DFT results

## cesium rubidium bismuth sulfide CsRbBi2S4 in C2, (100) surface, 19.6 Å thick film
PBEsol results
electron affinity: 3.04 eV

## barium indium telluride BaIn2Te4 in I422, (100) surface, 16.9 Å thick film
HLE17 results
electron affinity: 5.18 eV

## Ag4SiSe4 in Cm, (010) surface, 8.8 Å thick film
PBEsol results
electron affinity: 5.13 eV

## BiAsSe3 in R3m, sheet, 1 layer
optB88-vdW results
electron affinity: 5.25 eV